First-principles data

* C11H12N2O2 in P21: r²SCAN+rVV10 shifted to the HSE06 gap direct absorption onset at α = 1 μm⁻¹ 4.65 eV, theoretical onset–gap separation (E_onset − E_gap) 0.03 eV, direct absorption onset at α = 10 μm⁻¹ 4.69 eV, absorption coefficient at 589 nm from direct transitions 0.00 per μm, ideal solar cell efficiency η (thickness L = 0.5 μm, direct absorption) 0.0 %
* Sn2Au15Ca2 in R-3m: r2SCAN meta-GGA ε2 at 3 eV excluding the intraband (Drude) term 9.0, ε2 at 5 eV excluding the intraband (Drude) term 5.0
* Ra2PuO2(PO4)2 in C2/m: r²SCAN+U average volume per atom 16.5 Å³/atom
* RbB3O5 in P212121: r2SCAN meta-GGA average Bader volume per Rb atom 26.8 Å^3, average Bader volume per B atom 1.4 Å^3, average Bader volume per O atom 16.2 Å^3
* Sn2Ga4RhLa2 in I4/mmm: r2SCAN meta-GGA EFG Vzz (La) -1.16 ×10²¹ V/m², quadrupole asymmetry parameter for lanthanum 0.00, La quadrupolar coupling constant CQ (absolute value) 5.78 MHz, La NQR frequency ν_NQR (highest line) 1.24 MHz, EFG Vzz (Ga) -2.24 ×10²¹ V/m², quadrupole asymmetry parameter for gallium 0.85
* Zn2AuLa in Amm2: r2SCAN meta-GGA L* (CIELAB colour) 82, a* (CIELAB colour) 1, colour coordinate b* 2, CIE 1976 a,b chroma 2
* Cu5Pd5Ca2 in Pmmm: r2SCAN meta-GGA real relative permittivity (n² − k²) at 633 nm -5.6, optical dielectric constant (imaginary part, 633 nm) 15
* AgNaCO3 in C2/c: r2SCAN meta-GGA splitting of the top two valence bands 0.00 eV
* C15H9Br3N2O2 in P1: r²SCAN+rVV10 N 2p orbital occupancy per atom 3.5, barycentre of the filled part of the N 2p band referenced to the valence band edge Ev -5.39 eV, Br 4p orbital occupancy per atom 5.0, barycentre of the filled part of the Br 4p band referenced to the valence band edge Ev -2.46 eV
* YP7 in P2_1/c: r2SCAN meta-GGA pressure derivative of the band gap -29.1 meV/GPa, theoretical hydrostatic deformation potential of the gap (dE_g/dlnV) 1.83 eV, theoretical dE_g^dir/d ln V 0.97 eV, incompressibility K 63.0 GPa
* copper(II) hypophosphite in P2_1/c: r²SCAN+rVV10 me* 9.10 mₑ
* Y2CoNi3 in R-3m: r2SCAN meta-GGA ρλ product along the least favorable axis 24.7 ×10⁻¹⁶ Ω m²